Computed values

crystal & space group & lab value & theory & bulk modulus [GPa] \\
\hline
Ge$_5$C$_3$ & No. 215 & - & PET-OMat-S (machine-learned potential) & 125 \\
PdPtAuZn & I4/mmm & - & PET-OMAD-S (machine-learned potential) & 182 \\
hexagonal close-packed aluminum & - & Al (Fm-3m): bulk modulus 76 GPa (polycrystal, average value) & GGA-PBEsol & 79 \\
SrAuSeF & No. 129 & - & GGA-PBEsol & 67 \\
NiPt5Zn4 & P4/mmm & - & MACE-MPA-0 (machine-learned potential) & 179 \\
V$_2$Pt$_6$B & No. 225 & - & MACE-MPA-0 (machine-learned potential) & 211 \\
W$_3$Ru$_2$Ni & No. 123 & - & HSE & 311 \\
PtCuGaCd & F-43m & - & HSE & 134 \\
Cs$_4$MgCdGe$_2$ & No. 12 & - & PET-MAD-S 1.6+D3(BJ) (machine-learned potential) & 13 \\
Al7PSb6 & I-4m2 & - & GGA-PBEsol & 57 \\
Sr$_2$Ti$_2$O$_5$ & No. 123 & - & r²SCAN & 144 \\
Na2PbZn2S4 & C2/m & - & SevenNet-l3i5 (machine-learned potential) & 23 \\